Simulation summary

DFT (PBEsol) predicts that Sn3Si6C (Imm2) (ε_biax = +3% in the (001) plane) has a DOS near EF (about ±0.2 eV) of 0.163 states/eV per atom, a strain energy Es of 15.21 meV per atom and a mean in-plane stress (negative in compression) of 3.557 GPa.
DFT (PBEsol) predicts that CrCo2 (Immm) has a formation energy per atom of 0.03 eV/atom.
rVV10 predicts that Bi3SbS4Br4 (P1) (ε_biax = +2.4% in the (100) plane) has a volume of 29.1 A^3/atom.
HSE06 hybrid DFT predicts that Mn2GeSe4 (Cmmm) (remark: not the ground state; doubtful) has a calculated minimum direct energy gap of 0.839 eV.
DFT (PBEsol) predicts that ZnSnPAs (I212121) has a volume of 23.6 A^3/atom.
r²SCAN+SOC gives Ga4AlSb4As (Imm2) a directionally averaged hole effective mass (harmonic mean) of 0.070 m0.
DFT (PBEsol) predicts that Sn5SSe2Te2 (I4mm) has a lowest zone-center optical phonon frequency (negative if imaginary) of -67.54 cm⁻¹.
r²SCAN+D3(BJ)-ATM predicts that cuprous oxide (Pn-3m) (+1.5% shear deformation between [110] and [001]) has a calculated minimum direct energy gap of 0.805 eV. When unstrained Cu2O (cubic, Pn-3m) is measured, the band gap is 2.17 eV (298 K).